{"formula": "bare RuAl(110)", "case": "surface Ru atom (bonded to H, 6 Al and 4 Ru, and to Cl of the adsorbate; 0.1 Å above the adsorbate-free surface's top heavy atom) beside reacted HCl (split into Cl (on Al and Ru) and H (on Ru)), coverage 1.00 per nm²", "xc": "RPBE ΔSCF on r2SCAN+rVV10 geometries", "remark": "its lab check passed, but had no case like this; other products may be lower", "core-level Ru 3d5/2 binding-energy shift (relative to the substrate's own line) [eV]": 0.12}